Computed values

Crystal  System  Method  Remark  Result
a free-standing (100) film of 6 cation layers cut from antipolar orthorhombic (Pbca) HfO2  indexed on a 10.0 × 5.2 × 5.0 Å cell, with 2 H2O taken up on each face per 26 Å² cell  PBEsol on r²SCAN+rVV10 geometries  not checked against measurements; sensitive to the arrangement of H  unsigned vacuum potential jump ΔV_vac between opposite faces 0.00 eV
(11-20)-cut slab of B4 (wurtzite, P63mc) ZnO with 10 cationic layers and vacuum on both sides  29 Å² surface cell, 2 H2O added to each of the top and bottom faces  LDA on r²SCAN+rVV10 geometries  not checked against measurements; sensitive to the arrangement of H  unsigned vacuum potential jump ΔV_vac between opposite faces 0.02 eV
a free-standing (100) film of 6 cation layers cut from β (C2/m) Ga2O3  indexed on a 12.2 × 3.0 × 5.8 Å cell, 2×1 cell, with 4 HF taken up on each face per 35 Å² cell  r²SCAN+rVV10  not checked against measurements; some molecules are loosely bound and turn easily; sensitive to the arrangement of H  unsigned vacuum potential jump ΔV_vac between opposite faces 0.00 eV; ionisation energy change ΔIE from the bare film (bulk band-edge reference, two-face average) 1.01 eV
M-phase (P21/c) ZrO2 (011) film with 8 layers of metal ions and vacuum on both sides  38 Å² surface cell, 4 H2O added to each of the top and bottom faces  LDA on r²SCAN+rVV10 geometries  not checked against measurements; some molecules are loosely bound and turn easily; sensitive to the arrangement of H  unsigned vacuum potential jump ΔV_vac between opposite faces 0.01 eV
a free-standing (101) film of 3 cation layers cut from tetragonal (P42/nmc) Hf0.5Zr0.5O2  indexed on a 3.6 × 3.6 × 5.2 Å cell, Hf and Zr in alternate planes, with 4 H2O taken up on each face per 45 Å² cell  LDA on r²SCAN+rVV10 geometries  not checked against measurements; it may have no barrier to the lower form; sensitive to the arrangement of H; only metastable  unsigned vacuum potential jump ΔV_vac between opposite faces 0.03 eV
suspended 4-cation-layer-thick TiO2 membrane cut parallel to the (101) plane of anatase (I41/amd)  2×1 supercell, 4 H2O adsorbed on each surface per 39 Å² cell  LDA on r²SCAN+rVV10 geometries  not checked against measurements; some molecules are loosely bound and turn easily; sensitive to the arrangement of H  unsigned vacuum potential jump ΔV_vac between opposite faces 0.00 eV
(11-20)-cut slab of B4 (wurtzite, P63mc) AlN with 10 cationic layers and vacuum on both sides  27 Å² surface cell, 1 HCl added to each of the top and bottom faces  r²SCAN+rVV10  not checked against measurements; sensitive to the arrangement of H  unsigned vacuum potential jump ΔV_vac between opposite faces 0.00 eV; ionisation energy change ΔIE from the bare film (bulk band-edge reference, two-face average) 1.48 eV